First-principles data

r²SCAN on HSE06 geometries run on 4H-SiC in P63mc, B on Si's site next to Mg on Si's site, 4H polytype, charge -2, spin 1/2, on the quasi-cubic site of Si and the quasi-cubic site of Si, about C1 symmetry, nucleus: Si with 4 C at 1.87 to 1.90 Å, 1.87 Å from the atom with the most spin (remark: the isotropic part lacks core polarization) finished: isotropic ²⁹Si hyperfine parameter A_iso = 30.6 MHz, ²⁹Si anisotropic HFCC A_aniso (A∥ = A_iso + 2A_aniso) = 0.73 MHz
HSE06 run on diamond cubic Si in Fd-3m, Be on Si's site, charge -1, spin 1/2, about Cs symmetry, nucleus: Si with 1 Be at 2.33 Å and 3 Si at 2.35 to 2.36 Å, with the most spin (remark: probably depends on the cell's size; the isotropic part lacks core polarization) finished: isotropic ²⁹Si hyperfine parameter A_iso = -96.4 MHz, ²⁹Si anisotropic HFCC A_aniso (A∥ = A_iso + 2A_aniso) = -28.1 MHz
PBEsol on HSE06 geometries run on beta-Si3N4 in P6_3/m, aluminum on the silicon site next to aluminum on the silicon site, charge -1, spin 1/2, about Cs symmetry, nucleus: Si with 4 N at 1.74 Å, 3.33 Å from the atom with the most spin, mean of 2 alike (remark: the isotropic part lacks core polarization) finished: isotropic ²⁹Si hyperfine parameter A_iso = 3.62 MHz, ²⁹Si anisotropic HFCC A_aniso (A∥ = A_iso + 2A_aniso) = -0.48 MHz
r²SCAN on HSE06 geometries run on zinc-blende SiGe, silver on the silicon site, an ordered alloy, charge -2, spin 1/2, about C1 symmetry, nucleus: Si with 4 Ge at 2.39 to 2.41 Å, 6.06 Å from the atom with the most spin (remark: the isotropic part lacks core polarization) finished: isotropic ²⁹Si hyperfine parameter A_iso = -22.2 MHz, ²⁹Si anisotropic HFCC A_aniso (A∥ = A_iso + 2A_aniso) = -3.24 MHz
DD-PBE0 on HSE06 geometries run on quartz (SiO2) in P3_221, cadmium on the silicon site, charge -1, spin 1/2, about C1 symmetry, nucleus: Si with 4 O at 1.57 to 1.64 Å, 4.13 Å from the atom with the most spin (remark: the isotropic part lacks core polarization) finished: isotropic ²⁹Si hyperfine parameter A_iso = 0.19 MHz, ²⁹Si anisotropic HFCC A_aniso (A∥ = A_iso + 2A_aniso) = -0.23 MHz
PBEsol on HSE06 geometries run on hexagonal La2O3, strontium on the lanthanum site next to silicon on the lanthanum site, charge +1, spin 1/2, about C1 symmetry, nucleus: Si with 4 O at 1.65 to 1.67 Å, part of the defect, 3.4 Å from the atom with the most spin (remark: a lower, rearranged state exists; the isotropic part lacks core polarization) finished: isotropic ²⁹Si hyperfine parameter A_iso = 4.09 MHz, ²⁹Si anisotropic HFCC A_aniso (A∥ = A_iso + 2A_aniso) = -0.33 MHz
HSE06 run on monoclinic HfO2, silicon on the hafnium site next to niobium on the hafnium site, charge 0, spin 1/2, about C1 symmetry, nucleus: Si with 4 O at 1.64 to 1.72 Å, part of the defect, 3.81 Å from the atom with the most spin (remark: the isotropic part lacks core polarization) finished: isotropic ²⁹Si hyperfine parameter A_iso = -0.85 MHz, ²⁹Si anisotropic HFCC A_aniso (A∥ = A_iso + 2A_aniso) = -0.30 MHz
DD-PBE0 on HSE06 geometries run on HfSiO4 in I4_1/amd, iron on the hafnium site, charge -2, spin 2, about D2d symmetry, nucleus: Si with 4 O at 1.60 to 1.64 Å, 3.6 Å from the atom with the most spin, mean of 4 alike (remark: the isotropic part lacks core polarization) finished: isotropic ²⁹Si hyperfine parameter A_iso = -2.47 MHz, ²⁹Si anisotropic HFCC A_aniso (A∥ = A_iso + 2A_aniso) = -0.45 MHz
DD-PBE0 on HSE06 geometries run on sinoite (Si2N2O), nitrogen on the oxygen site next to carbon on the nitrogen site, charge +1, spin 1/2, about C1 symmetry, nucleus: Si with 3 N at 1.65 to 1.71 Å and 1 C at 1.83 Å, 1.71 Å from the atom with the most spin (remark: the isotropic part lacks core polarization) finished: isotropic ²⁹Si hyperfine parameter A_iso = 15.8 MHz, ²⁹Si anisotropic HFCC A_aniso (A∥ = A_iso + 2A_aniso) = -7.83 MHz